Calculated properties

| crystal | case | method | remark | result |
|---|---|---|---|---|
| non-crystalline SiO$_{2}$ with 4.1 surface OH groups per square nanometer | reaction [C2H3O2]* + Ru(EtCp)(NC4H4) → EtCp* + [C2H3O2]Ru(NC4H4) (Ru(EtCp)(NC4H4) = (ethylcyclopentadienyl)(pyrrolyl)ruthenium) at a full inhibitor layer of acetic acid (bound by AcOH + OH* → C2H3O2* + H2O; 3.4 per nm²), less one molecule per cell,, 1.45 nm² surface unit cell | optB88-vdW//r2SCAN+rVV10 | not checked against measurements; from a constrained structure, not a true saddle; one patch of a glass that a learned potential made; the slab has a lower form | transition-state energy relative to the separated reactants 1.98 eV; activation energy from the adsorbed state 3.29 eV |
| W(110) (clean surface) | reaction MeSO3H → CH3O3S* + H* (by C-H scission; MeSO3H = methanesulfonic acid), 1.13 nm² surface unit cell | RPBE//r2SCAN+rVV10 | r2SCAN+rVV10 missed its lab check on barriers; a lower path may exist | transition-state energy relative to the separated reactants 0.66 eV |
| non-crystalline HfO$_{2}$ with 6.7 surface OH groups per square nanometer | reaction [C5H7O2]* + Ru(EtCp)2 → EtCp* + [C5H7O2]Ru(EtCp)* (Ru(EtCp)2 = bis(ethylcyclopentadienyl)ruthenium) at a full inhibitor layer of acetylacetone (enol) (bound by Hacac + OH* → C5H7O2* + H2O; 3.3 per nm²), less one molecule per cell,, 1.19 nm² surface unit cell | rev-vdW-DF2//r2SCAN+rVV10 | not checked against measurements; from a constrained structure, not a true saddle; one patch of a glass that a learned potential made | transition-state energy relative to the separated reactants 4.35 eV |
| hydrogenated amorphous silicon carbonitride (SiCN:H) with 39% H (modelled as Si36N22C28H54) | reaction Si-H + CH3OH → Si-OCH3 + H2 of one molecule with one Si-H bond, lowest found in a search over such bonds | PBE0-D3(BJ) on r2SCAN+rVV10 geometries | barely checked against measurements; the glass is a bond-switching model; probably about 0.2 eV too low, to judge by coupled cluster on molecules | energy of the transition state with respect to the separated reactants (free molecule and glass) 0.97 eV |
| non-crystalline Al$_{2}$O$_{3}$ with 7.2 surface OH groups per square nanometer | reaction Hf(NEtMe)4 → Hf(NEtMe)3* + NEtMe* (Hf(NEtMe)4 = tetrakis(ethylmethylamido)hafnium), 2.22 nm² surface unit cell | HSE06-D3(BJ)//r2SCAN+rVV10 | r2SCAN+rVV10 missed its lab check on barriers; one patch of a glass that a learned potential made; the slab has a lower form | transition-state energy relative to the separated reactants -0.67 eV |
| Co(0001) (clean surface) | reaction Hf(NMe2)4 → Hf(NMe2)3* + NMe2* (Hf(NMe2)4 = tetrakis(dimethylamido)hafnium) at a full inhibitor layer of aniline (bound by aniline → C6H6N* + ½ H2; 2.0 per nm²), less one molecule per cell,, 1.47 nm² surface unit cell | optB88-vdW//r2SCAN+rVV10 | not checked against measurements; from a constrained structure, not a true saddle; the top may be a constrained point on the way into the layer | transition-state energy relative to the separated reactants -1.27 eV |
| Ru(0001) (clean surface) | reaction Ru(chd)(CO)3 → Ru(chd)(CO)2* + CO* (Ru(chd)(CO)3 = tricarbonyl(1,3-cyclohexadiene)ruthenium) at a full inhibitor layer of ethanol (bound by EtOH → C2H5O* + ½ H2; 5.7 per nm²), less one molecule per cell,, 1.57 nm² surface unit cell | optB88-vdW//r2SCAN+rVV10 | not checked against measurements; the inhibitors move aside, over an unknown barrier; the top may be a constrained point on the way into the layer | transition-state energy relative to the separated reactants 0.40 eV; ΔE‡ shift of the TS level by the inhibitor (inhibited − uninhibited, best site on each) 3.63 eV |
| amorphous Si3N4 with 4.3 NH2 and 4.3 NH per nm² | reaction N-H* + MoO2Cl2 → N-MoO2Cl* + HCl at a full inhibitor layer of benzoic acid (bound by PhCOOH + NH2* → C7H5O2* + NH3; 4.3 per nm²), less one molecule per cell,, 1.16 nm² cell | HSE06-D3(BJ)//r2SCAN+rVV10 | not checked against measurements; an unconfirmed saddle; its edge-sharing tetrahedra may be unusually reactive; one patch of a glass that a learned potential made; the slab has a lower form | transition-state energy relative to the separated reactants 0.35 eV; activation energy from the adsorbed state 1.10 eV |
| Mo(110) (clean surface) | reaction MoCl5 → MoCl4* + Cl* at a full inhibitor layer of trimethoxy(propyl)silane (bound by Si(nPr)(OMe)3 → SiC5H13O2* + CH2O* + ½ H2; 2.0 per nm²), less one molecule per cell,, 1.54 nm² surface unit cell | optB88-vdW//r2SCAN+rVV10 | not checked against measurements; its electronic state is in doubt | transition-state energy relative to the separated reactants -6.36 eV; activation energy from the adsorbed state 0.34 eV; energy change of reaction from isolated reactants to adsorbed products -6.56 eV |
| Cu(111) (clean surface) | reaction [C6H6N]* + SiH2I2 → I* + [C6H6N]SiH2I at a full inhibitor layer of aniline (bound by aniline → C6H6N* + ½ H2; 5.4 per nm²), 1.48 nm² surface unit cell | r2SCAN+rVV10 | not checked against measurements; a lower path may exist; from a constrained structure, not a true saddle | transition-state energy relative to the separated reactants 4.58 eV; activation energy from the adsorbed state 4.87 eV |
| non-crystalline Al$_{2}$SiO$_{5}$ | reaction Si-O + HF → Si-F + H-O of one molecule with one Si-O bond, at a 1.7 Å scissile bond chosen as representative, where the attacked silicon has 4 O ligands and the leaving oxygen binds 2 Si and 1 Al at 92° and 139° to the bond | PBE0-D3(BJ) on r2SCAN+rVV10 geometries | barely checked against measurements; a learned potential made the glass; other bonds change too; probably about 0.2 eV too low, to judge by coupled cluster on molecules; the search is unsure in glasses with a metal; includes a lasting rearrangement of the glass | energy of the transition state with respect to the separated reactants (free molecule and glass) 1.24 eV |
| model ruthenium native oxide, disordered RuO$_{2}$ on Ru(0001), OH density 3.8 per nm² | reaction O-H* + Hf(NMe2)4 → O-Hf(NMe2)3* + HNMe2 (Hf(NMe2)4 = tetrakis(dimethylamido)hafnium), 1.57 nm² surface unit cell | optB88-vdW//r2SCAN+rVV10 | r2SCAN+rVV10 missed its lab check on barriers; its electronic state is in doubt; one patch of a glass that a learned potential made | transition-state energy relative to the separated reactants -3.22 eV |
| bare TiN(100) | reaction [C4H9O3P]H* + Ru(EtCp)2 → [C4H9O3P]Ru(EtCp)* + EtCpH (Ru(EtCp)2 = bis(ethylcyclopentadienyl)ruthenium) at a full inhibitor layer of butylphosphonic acid (bound by BuPO3H2 → PC4H10O3* + ½ H2; 5.6 per nm²), 1.78 nm² cell | optB88-vdW//r2SCAN+rVV10 | not checked against measurements; from a constrained structure, not a true saddle | transition-state energy relative to the separated reactants 8.80 eV |
| hydrogenated amorphous Si network (H$_{12}$Si$_{108}$) in which 10% of the atoms are H | reaction Si-H + H2 → Si-H + H2 of one molecule with one Si-H bond, at one 1.49 Å bond picked as typical, with the attacked Si bonded to 1 H and 3 Si, and the leaving H to 1 Si | r2SCAN+rVV10 | barely checked against measurements; a learned potential made the glass; other bonds change too; some cells of the glass have a lower form; probably about 0.2 eV too low, to judge by coupled cluster on molecules | energy of the transition state with respect to the separated reactants (free molecule and glass) 2.50 eV |
| SiOCN glass (H atomic fraction 11%, model stoichiometry Si$_{40}$O$_{40}$N$_{18}$C$_{10}$H$_{14}$) | reaction Si-C + NH3 → Si-NH2 + H-C of one molecule with one Si-C bond, lowest-lying among such bonds considered | PBE0-D3(BJ) on r2SCAN+rVV10 geometries | barely checked against measurements; the glass is a bond-switching model; probably about 0.2 eV too low, to judge by coupled cluster on molecules | energy of the transition state with respect to the separated reactants (free molecule and glass) 0.14 eV |
| model native oxide of Cu: Cu$_{2}$O(100), bridging OH coverage 5.6 per nm² | reaction Hf(NMe2)4 → Hf(NMe2)3* + NMe2* (Hf(NMe2)4 = tetrakis(dimethylamido)hafnium) at a full inhibitor layer of ethanol (bound by EtOH + OH* → C2H5O* + H2O; 5.6 per nm²), 1.43 nm² surface unit cell | rev-vdW-DF2//r2SCAN+rVV10 | not checked against measurements; a surface atom is drawn up, over an unknown barrier; from a constrained structure, not a true saddle | transition-state energy relative to the separated reactants 3.83 eV; activation energy from the adsorbed state 4.35 eV |
| non-crystalline Si$_{4}$O$_{5}$N$_{2}$ | reaction Si-N + NH3 → Si-NH2 + H-N of one molecule with one Si-N bond, one representative scissile bond of 1.71 Å making angles of 113° and 119° at N, first shells: 1 O and 3 N around the attacked Si, 3 Si around the leaving N | r2SCAN+rVV10 | barely checked against measurements; a learned potential made the glass; probably about 0.2 eV too low, to judge by coupled cluster on molecules; the attacked bond doesn't fully break | energy of the transition state with respect to the separated reactants (free molecule and glass) 2.01 eV |
| non-crystalline SiOₓ of composition x = 1.5 (Si$_{44}$O$_{66}$ cell) | reaction Si-Si + HF → Si-F + H-Si of one molecule with one Si-Si bond, cleaving one typical 2.32 Å bond, attacked Si center with 3 O and 1 Si ligands, leaving Si with 2 O and 2 Si, angles to the bond at the leaving atom 97°, 109° and 130° | rev-vdW-DF2 on r2SCAN+rVV10 geometries | barely checked against measurements; the glass is a bond-switching model; other bonds change too; probably about 0.2 eV too low, to judge by coupled cluster on molecules; the highest of 2 saddles; leaves out any barrier to the bond's final parting; a higher saddle may lie on the way | energy of the transition state with respect to the separated reactants (free molecule and glass) 1.22 eV; barrier to reaction from the molecule's energetically most favourable state beside the bond 1.22 eV |